Computed values

gaseous ZnHI, name: hydridoiodozinc
functional: ωB97M-V//ωB97X-D3(BJ)
contribution of zinc 4s atomic orbitals to the molecular orbital holding the excess electron in the relaxed anion: 40 %
contribution of hydrogen 1s atomic orbitals to the molecular orbital holding the excess electron in the relaxed anion: 21 %
contribution of iodine 5p atomic orbitals to the molecular orbital holding the excess electron in the relaxed anion: 11 %
contribution from outside the free atoms' occupied shells to the extra electron's orbital in the optimised anion: 26 %
rms radius of the anion orbital holding the extra electron after geometry relaxation: 2.2 Å